1. Y7Ir3 in P63mc: r2SCAN meta-GGA field gradient Vzz (Ir) 20.3 ×10²¹ V/m², field gradient's asymmetry (Ir) 0.60, quadrupole coupling size (Ir) 401 MHz, highest NQR line (Ir) 212 MHz
2. Y6IrO12 in R-3: r2SCAN meta-GGA field gradient Vzz (Ir) 8.49 ×10²¹ V/m², field gradient's asymmetry (Ir) 0.01, quadrupole coupling size (Ir) 167 MHz, highest NQR line (Ir) 83.7 MHz
3. orthorhombic Y6Mg5Au in Cmmm: r2SCAN meta-GGA field gradient Vzz (Au) -5.29 ×10²¹ V/m², field gradient's asymmetry (Au) 1, quadrupole coupling size (Au) 69.9 MHz, highest NQR line (Au) 40.3 MHz
4. tetragonal Co5Zn4 in I4/mmm: r2SCAN meta-GGA field gradient Vzz (Zn) -2.13 ×10²¹ V/m², field gradient's asymmetry (Zn) 0.68, quadrupole coupling size (Zn) 6.27 MHz, highest NQR line (Zn) 1.75 MHz
5. tetragonal YPt2Ga2 in I4/mmm: r2SCAN meta-GGA field gradient Vzz (Pt) -18.1 ×10²¹ V/m², field gradient's asymmetry (Pt) 0.00
6. orthorhombic BaPtAuAl5 in Imm2: r2SCAN meta-GGA field gradient Vzz (Au) -2.27 ×10²¹ V/m², field gradient's asymmetry (Au) 0.29, quadrupole coupling size (Au) 30.0 MHz, highest NQR line (Au) 15.2 MHz
7. monoclinic La8Co3Pt2 in C2/m: r2SCAN meta-GGA field gradient Vzz (Pt) -8.13 ×10²¹ V/m², field gradient's asymmetry (Pt) 0.75
8. orthorhombic ordered Hg0.5Zn0.5S in Pmc2_1: r2SCAN meta-GGA field gradient Vzz (Hg) -6.48 ×10²¹ V/m², field gradient's asymmetry (Hg) 0.37, quadrupole coupling size (Hg) 60.6 MHz, highest NQR line (Hg) 31.0 MHz
9. orthorhombic Au2Zn3 in Cmcm: r2SCAN meta-GGA field gradient Vzz (Au) -12.1 ×10²¹ V/m², field gradient's asymmetry (Au) 0.20, quadrupole coupling size (Au) 160 MHz, highest NQR line (Au) 80.3 MHz
10. Sr2RuPt3Ge4 in P-4m2: r2SCAN meta-GGA field gradient Vzz (Ru) -1.47 ×10²¹ V/m²
11. rhombohedral Y7OsBr12 in R-3: r²SCAN+rVV10 field gradient Vzz (Os) -13.2 ×10²¹ V/m², field gradient's asymmetry (Os) 0.00, quadrupole coupling size (Os) 274 MHz, highest NQR line (Os) 137 MHz
12. tetragonal Au2CuGa in P4/mmm: r2SCAN meta-GGA field gradient Vzz (Au) -10.5 ×10²¹ V/m², field gradient's asymmetry (Au) 0.46, quadrupole coupling size (Au) 139 MHz, highest NQR line (Au) 72.2 MHz
13. tetragonal BaCa2Pt2 in I4/mmm: r2SCAN meta-GGA field gradient Vzz (Pt) -17.5 ×10²¹ V/m², field gradient's asymmetry (Pt) 0.00
14. hexagonal MnAuAl in P6_3/mmc: r2SCAN meta-GGA field gradient Vzz (Au) 19.8 ×10²¹ V/m², field gradient's asymmetry (Au) 0.18
15. orthorhombic Cu5AuZn2 in Pbam: r2SCAN meta-GGA field gradient Vzz (Au) -8.77 ×10²¹ V/m², field gradient's asymmetry (Au) 0.59, quadrupole coupling size (Au) 116 MHz, highest NQR line (Au) 61.2 MHz
16. orthorhombic HfPd6Pt5 in Immm: r2SCAN meta-GGA field gradient Vzz (Hf) 7.28 ×10²¹ V/m², field gradient's asymmetry (Hf) 0.40, quadrupole coupling size (Hf) 593 MHz, highest NQR line (Hf) 125 MHz
17. tetragonal Sc4AuAl3 in P4/mmm: r2SCAN meta-GGA field gradient Vzz (Au) -5.10 ×10²¹ V/m², field gradient's asymmetry (Au) 0.00, quadrupole coupling size (Au) 67.5 MHz, highest NQR line (Au) 33.7 MHz
18. MgPtZn2 in Pmmn: r2SCAN meta-GGA field gradient Vzz (Pt) 5.41 ×10²¹ V/m², field gradient's asymmetry (Pt) 0.97
19. tetragonal Ta2RhPt in I4/mmm: r2SCAN meta-GGA field gradient Vzz (Ta) 1.38 ×10²¹ V/m², quadrupole coupling size (Ta) 106 MHz, highest NQR line (Ta) 22.6 MHz
20. CaY3 in P-6m2: r2SCAN meta-GGA field gradient Vzz (Ca) -2.27 ×10²¹ V/m², field gradient's asymmetry (Ca) 0.00, quadrupole coupling size (Ca) 2.24 MHz, highest NQR line (Ca) 0.480 MHz
21. orthorhombic Ba2AuHfTe5 in Cmc2_1: r²SCAN+rVV10 field gradient Vzz (Au) 28.2 ×10²¹ V/m², field gradient's asymmetry (Au) 0.57, quadrupole coupling size (Au) 373 MHz, highest NQR line (Au) 197 MHz, field gradient's asymmetry (Hf) 0.05
22. tetragonal PuPd6Hg in P4/mmm: r2SCAN meta-GGA field gradient Vzz (Hg) 1.17 ×10²¹ V/m², field gradient's asymmetry (Hg) 0.75, quadrupole coupling size (Hg) 11.0 MHz, highest NQR line (Hg) 5.99 MHz
23. Rb2AuIBr6 in P21/c: r²SCAN+rVV10 field gradient Vzz (Au) 5.14 ×10²¹ V/m², field gradient's asymmetry (Au) 0.07
24. Mg4Pt3Au in R-3m: r2SCAN meta-GGA field gradient Vzz (Au) 0.86 ×10²¹ V/m², field gradient's asymmetry (Au) 0.00, quadrupole coupling size (Au) 11.4 MHz, highest NQR line (Au) 5.70 MHz